Compound; Symmetry; System; Functional; Remark; Result
Ta-Pd-Zn compound Ta3Pd2Zn; P4mm; -; PBEsol; -; "lowest q = 0 optical phonon frequency ν_opt (minus sign if imaginary) 63.87 cm^-1; phonon resistivity ρph perpendicular to c at T = 300 K 33.78 μΩ·cm; phonon-limited electrical resistivity ρc at 300 K 95.52 μΩ·cm; electron-phonon coupling constant λ 0.871; mean free path of electrons at 300 K 3.596 nm"
lead titanium oxide (PbTi2O5); Pmmn; at 4.5 GPa; PBEsol; -; "lowest q = 0 optical phonon frequency ν_opt (minus sign if imaginary) 31.34 cm^-1; mean clamped-ion dielectric constant 6.623; n∞ (orientational average) 2.574"
Pd-Mg compound Pd5Mg; Cmmm; -; r²SCAN; -; atomic volume 15.1 Å^3/atom
hafnium titanium sulfide (Hf5TiS6); P-62m; -; PET-OMAD-S (machine-learned potential); without LO-TO splitting; highest Γ-point phonon frequency 367 cm^-1